First-principles data

manganese gold sulfide (Mn4AuS8) (F-43m)
functional: r2SCAN meta-GGA
N_5d(EF) of Au in states/(eV·Au atom): 0.10
N_3d(EF) of Mn in states/(eV·Mn atom): 0.38
N_3p(EF) of S in states/(eV·S atom): 0.33

CaAg2GaAl (Imm2)
functional: r2SCAN meta-GGA
N_3d(EF) of Ca in states/(eV·Ca atom): 0.58
N_4d(EF) of Ag in states/(eV·Ag atom): 0.068
N_4s(EF) of Ga in states/(eV·Ga atom): 0.049
N_4p(EF) of Ga in states/(eV·Ga atom): 0.68
N_3p(EF) of Al in states/(eV·Al atom): 0.52

Sc4Ru2PdIn (R-3m)
functional: r2SCAN meta-GGA
N_3d(EF) of Sc in states/(eV·Sc atom): 0.31
N_4d(EF) of Ru in states/(eV·Ru atom): 0.26
N_4d(EF) of Pd in states/(eV·Pd atom): 0.14
N_5s(EF) of In in states/(eV·In atom): 0.034
N_5p(EF) of In in states/(eV·In atom): 0.37

calcium platinum copper germanide (Ca2Pt3CuGe4) (P-4m2)
functional: r2SCAN meta-GGA
N_3d(EF) of Ca in states/(eV·Ca atom): 0.33
N_5d(EF) of Pt in states/(eV·Pt atom): 0.29
N_3d(EF) of Cu in states/(eV·Cu atom): 0.15
N_4s(EF) of Ge in states/(eV·Ge atom): 0.050
N_4p(EF) of Ge in states/(eV·Ge atom): 0.44

CrRh3Ga2 intermetallic (P-3m1)
functional: r2SCAN meta-GGA
N_3d(EF) of Cr in states/(eV·Cr atom): 1.28
N_4d(EF) of Rh in states/(eV·Rh atom): 0.65
N_4s(EF) of Ga in states/(eV·Ga atom): 0.016
N_4p(EF) of Ga in states/(eV·Ga atom): 0.088

ScAgZnGa (F-43m)
functional: r2SCAN meta-GGA
N_3d(EF) of Sc in states/(eV·Sc atom): 0.75
N_4d(EF) of Ag in states/(eV·Ag atom): 0.080
N_3d(EF) of Zn in states/(eV·Zn atom): 0.009
N_4s(EF) of Ga in states/(eV·Ga atom): 0.018
N_4p(EF) of Ga in states/(eV·Ga atom): 0.30

Pd4AuIn3 intermetallic (P4/mmm)
functional: r2SCAN meta-GGA
N_4d(EF) of Pd in states/(eV·Pd atom): 0.25
N_5d(EF) of Au in states/(eV·Au atom): 0.11
N_5s(EF) of In in states/(eV·In atom): 0.073
N_5p(EF) of In in states/(eV·In atom): 0.37

WNi3Rh4 intermetallic (Pmma)
functional: r2SCAN meta-GGA
N_5d(EF) of W in states/(eV·W atom): 0.48
N_3d(EF) of Ni in states/(eV·Ni atom): 1.29
N_4d(EF) of Rh in states/(eV·Rh atom): 0.82

Y3Ir2Ga9 (Immm)
functional: r2SCAN meta-GGA
N_4d(EF) of Y in states/(eV·Y atom): 0.34
N_5d(EF) of Ir in states/(eV·Ir atom): 0.47
N_4s(EF) of Ga in states/(eV·Ga atom): 0.016
N_4p(EF) of Ga in states/(eV·Ga atom): 0.13

ErTc2 intermetallic (P6_3/mmc)
functional: r2SCAN meta-GGA
N_5d(EF) of Er in states/(eV·Er atom): 0.48
N_4d(EF) of Tc in states/(eV·Tc atom): 1.29

Ca2Cu4Ga5 intermetallic (Immm)
functional: r2SCAN meta-GGA
N_3d(EF) of Ca in states/(eV·Ca atom): 0.38
N_3d(EF) of Cu in states/(eV·Cu atom): 0.090
N_4s(EF) of Ga in states/(eV·Ga atom): 0.048
N_4p(EF) of Ga in states/(eV·Ga atom): 0.35

AgAu5Ga2 intermetallic (Immm)
functional: r2SCAN meta-GGA
N_4d(EF) of Ag in states/(eV·Ag atom): 0.059
N_5d(EF) of Au in states/(eV·Au atom): 0.10
N_4s(EF) of Ga in states/(eV·Ga atom): 0.12
N_4p(EF) of Ga in states/(eV·Ga atom): 0.46

Zr2Rh3Al intermetallic (P6_3/mmc)
functional: r2SCAN meta-GGA
N_4d(EF) of Zr in states/(eV·Zr atom): 0.94
N_4d(EF) of Rh in states/(eV·Rh atom): 0.38
N_3p(EF) of Al in states/(eV·Al atom): 0.49

manganese hafnium nitride (MnHf3N4) (I4/mmm)
functional: r2SCAN meta-GGA
N_3d(EF) of Mn in states/(eV·Mn atom): 0.15
N_5d(EF) of Hf in states/(eV·Hf atom): 0.38
N_2p(EF) of N in states/(eV·N atom): 0.080

Ni1 Sb1 Te1 (P2_1/c)
functional: r2SCAN meta-GGA
N_3d(EF) of Ni in states/(eV·Ni atom): 0.67
N_5s(EF) of Sb in states/(eV·Sb atom): 0.097
N_5p(EF) of Sb in states/(eV·Sb atom): 0.38
N_5s(EF) of Te in states/(eV·Te atom): 0.047
N_5p(EF) of Te in states/(eV·Te atom): 0.40

molybdenum iridium boride (Mo2IrB2) (Pnnm)
functional: r2SCAN meta-GGA
N_4d(EF) of Mo in states/(eV·Mo atom): 0.72
N_5d(EF) of Ir in states/(eV·Ir atom): 0.65
N_2p(EF) of B in states/(eV·B atom): 0.086

La3RhIr intermetallic (C2/m)
functional: r2SCAN meta-GGA
N_5d(EF) of La in states/(eV·La atom): 0.63
N_4f(EF) of La in states/(eV·La atom): 0.056
N_4d(EF) of Rh in states/(eV·Rh atom): 0.13
N_5d(EF) of Ir in states/(eV·Ir atom): 0.15

Ba2GaSn6 (Fm-3m)
functional: r2SCAN meta-GGA
N_5d(EF) of Ba in states/(eV·Ba atom): 0.29
N_4s(EF) of Ga in states/(eV·Ga atom): 0.41
N_4p(EF) of Ga in states/(eV·Ga atom): 0.027
N_5s(EF) of Sn in states/(eV·Sn atom): 0.040
N_5p(EF) of Sn in states/(eV·Sn atom): 0.36

Y2AuAl intermetallic (P4/mmm)
functional: r2SCAN meta-GGA
N_4d(EF) of Y in states/(eV·Y atom): 0.76
N_5d(EF) of Au in states/(eV·Au atom): 0.17
N_3p(EF) of Al in states/(eV·Al atom): 0.54

BaAg2Al2 intermetallic (P4/nmm)
functional: r2SCAN meta-GGA
N_5d(EF) of Ba in states/(eV·Ba atom): 0.74
N_4d(EF) of Ag in states/(eV·Ag atom): 0.067
N_3p(EF) of Al in states/(eV·Al atom): 0.86

TiNiSn intermetallic (Pnma)
functional: r2SCAN meta-GGA
N_3d(EF) of Ti in states/(eV·Ti atom): 1.11
N_3d(EF) of Ni in states/(eV·Ni atom): 0.69
N_5s(EF) of Sn in states/(eV·Sn atom): 0.008
N_5p(EF) of Sn in states/(eV·Sn atom): 0.21

Ce2Ni7-type Th2Co7
functional: r2SCAN meta-GGA
N_6d(EF) of Th in states/(eV·Th atom): 0.45
N_5f(EF) of Th in states/(eV·Th atom): 0.22
N_3d(EF) of Co in states/(eV·Co atom): 0.95

Zr3Rh2PtZn3 intermetallic (P-62m)
functional: r2SCAN meta-GGA
N_4d(EF) of Zr in states/(eV·Zr atom): 1.17
N_4d(EF) of Rh in states/(eV·Rh atom): 0.37
N_5d(EF) of Pt in states/(eV·Pt atom): 0.18
N_3d(EF) of Zn in states/(eV·Zn atom): 0.012

YSc2Ni intermetallic (Immm)
functional: r2SCAN meta-GGA
N_4d(EF) of Y in states/(eV·Y atom): 0.91
N_3d(EF) of Sc in states/(eV·Sc atom): 1.14
N_3d(EF) of Ni in states/(eV·Ni atom): 0.41